formula & case & theory & remark & result \\
\hline
one I-for-Si substitution 4.4 Å deep in tetragonal MoSi$_{2}$(112) with Si termination & - & BEEF-vdW on rescaled rev-vdW-DF2 geometries & the same calculation in rev-vdW-DF2 missed its lab check on pure metals & substitution energy of I for Si (I referenced to gas-phase HI minus ½ H$_{2}$, Si to solid Si) 4.04 eV \\
F in place of one Ru atom in the top plane of the Ru(0001) surface & F relaxes off the site & rev-vdW-DF2 & this method missed its lab check on pure metals & substitution energy of F for Ru (F referenced to gas-phase HF minus ½ H$_{2}$, Ru to solid Ru) 0.78 eV; segregation energy E$_{seg}$ with respect to the same type of site at a depth of 4.2 Å (negative if this site is favoured) -3.57 eV \\
substitutional N impurity at a lattice site 1.2 Å beneath the (110) surface of Rh & N does not stay on-site when relaxed & r2SCAN+rVV10 on rescaled rev-vdW-DF2 geometries & the same calculation in rev-vdW-DF2 missed its lab check on pure metals; metastable, as a structure with a displaced host atom lies lower & formation energy of substitutional N at the Rh site relative to NH$_{3}$(g) − 3/2 H$_{2}$(g) and Rh(s) 1.79 eV; segregation energy E$_{seg}$ with respect to the same type of site at a depth of 5.2 Å (negative if this site is favoured) -1.74 eV \\
Ni in place of one Si atom 2.5 Å below the Ni/Si-terminated NiSi(111) surface & lattice parameters b < a < c & RPBE on rescaled rev-vdW-DF2 geometries & the same calculation in rev-vdW-DF2 missed its lab check on pure metals; a whole plane shifted sideways, so it may depend on the slab's size; metastable, as a structure with a displaced host atom lies lower & substitutional defect formation energy E$_{f}$ (μ_Ni from ferromagnetic bulk Ni, μ_Si from bulk Si) 1.17 eV; segregation energy E$_{seg}$ with respect to the same type of site at a depth of 4.9 Å (negative if this site is favoured) -0.14 eV \\
substitutional Cl impurity at a lattice site 0.7 Å beneath the (111) surface of Mo & Cl does not stay on-site when relaxed & BEEF-vdW on rescaled rev-vdW-DF2 geometries & the same calculation in rev-vdW-DF2 missed its lab check on pure metals & substitution energy of Cl for Mo (Cl referenced to gas-phase HCl minus ½ H$_{2}$, Mo to solid Mo) -0.75 eV; segregation energy E$_{seg}$ with respect to the same type of site at a depth of 5.2 Å (negative if this site is favoured) -5.05 eV \\
W in place of one Si atom in the top plane of the Si-terminated C49-TiSi2(021) surface & axes a < c < b & r2SCAN+rVV10 on rescaled rev-vdW-DF2 geometries & the same calculation in rev-vdW-DF2 missed its lab check on pure metals; the real surface would probably be partly covered by its own adatoms; metastable, as the impurity lies lower away from the site & W-for-Si substitution energy vs. solid tungsten and silicon 2.82 eV; segregation energy E$_{seg}$ with respect to the same type of site at a depth of 5.4 Å (negative if this site is favoured) 0.88 eV \\